crystal & space group & system & observed & method & calculated smallest valence-to-conduction band gap at the same k-point [eV] \\
\hline
corundum-type In2O3 & R-3c, no. 167 & +3% uniaxial strain along [0001], other dimensions held & unstrained In2O3 (bixbyite, Ia-3): band gap 2.93 eV & PBE0@PBE & 3.197 \\